## orthorhombic ordered Mg0.5Zn0.5Te(010) slab (space group No. 33), 13.3 Å thick layer
PBEsol+U results
remark: doubtful: it includes the strain energy of another functional's geometry
surface energy: 0.3 J/m²

## tetragonal CrMoW(100) slab (space group No. 129), 7.6 Å thick layer
MACE-MPA-0 (machine-learned potential) results
surface energy: 3.3 J/m²

## monoclinic Al2NP(010) slab (space group No. 8), 10.4 Å thick layer
DFT-r2SCAN results
surface energy: 1.1 J/m²

## tetragonal GaHfPdRu(100) slab (space group No. 119), 8.4 Å thick layer
HSEsol results
remark: doubtful: it includes the strain energy of another functional's geometry
surface energy: 2.3 J/m²

## orthorhombic BiCsRbTl(010) slab (space group No. 44), 9.4 Å thick layer
HISS results
remark: doubtful: it includes the strain energy of another functional's geometry
surface energy: 0.2 J/m²

## cubic PPd2(110) slab (space group No. 225), 10.0 Å thick layer
DFT-HSE06 results
remark: doubtful: it includes the strain energy of another functional's geometry
surface energy: 0.7 J/m²

## Sc4TiAs5 (space group I4/m), (110) surface, 11.9 Å film
DFT-r2SCAN results
surface energy: 1.2 J/m²

## orthorhombic ordered Hg0.2Zn0.8Te(100) slab (space group No. 44), 6.5 Å thick layer
HSE03 results
remark: doubtful: it includes the strain energy of another functional's geometry
surface energy: 0.3 J/m²

## orthorhombic Ag2CaGa(100) slab (space group No. 62), 7.7 Å thick layer
DFT-PBEsol results
surface energy: 1.0 J/m²

## tetragonal CrMo3Nb4(110) slab (space group No. 123), 9.0 Å thick layer
DFT-r2SCAN results
remark: doubtful: it includes the strain energy of another functional's geometry
surface energy: 2.6 J/m²

## ThCr2Si2-type As2BaRh2(101) slab (space group No. 139), 3.8 Å thick layer
DFT-PBEsol results
surface energy: 1.1 J/m²

## hexagonal Cu2Ni7(10-10) slab (space group No. 189), 11.7 Å thick layer
BEEF-vdW results
remark: doubtful: it includes the strain energy of another functional's geometry
surface energy: 1.6 J/m²